When a shorted capacitor of polar (Pca21) HfO2 (001) between TaN(001) electrodes (8 cation planes thick, rock-salt TaN strained to fit the film, abrupt single-domain model, polarization counted from cubic fluorite) is calculated with r2SCAN+rVV10 (remark: the same calculation in HSE06 missed its lab check; the electrode is strained by up to 6.4%; an electrode reconstructed), the φBn at the interface where P points from the electrode into the film is 1.80 eV, the electron barrier height for polarization directed toward the interface is 1.05 eV, the hole Schottky barrier height with polarization pointing away from the interface is 3.14 eV and the hole Schottky barrier height with polarization pointing toward the interface is 3.88 eV.
When a shorted Hf0.5Zr0.5O2-based FeCAP (Pca21 phase, (001) orientation) with CoSi2(001) electrodes terminated by silicon (ordered alloy slab spanning 12 cation planes, fluorite-phase CoSi2 constrained to the film's in-plane lattice, one domain, abrupt interfaces, polarization defined against cubic fluorite) is calculated with TASK on r2SCAN+rVV10 geometries (remark: the same calculation in HSE06 missed its lab check; the electrode is strained by up to 5.1%), the φBn at the interface where P points from the electrode into the film is 1.88 eV, the electron barrier height for polarization directed toward the interface is 1.89 eV, the hole Schottky barrier height with polarization pointing away from the interface is 3.44 eV and the hole Schottky barrier height with polarization pointing toward the interface is 3.43 eV.